SrN3I (P21/m) | vdW-DF-cx | volume per atom 20 A^3/atom
ordered Sn0.25Si0.75 (P3m1), external pressure of 4 GPa | DFT-PBEsol | volume per atom 22 A^3/atom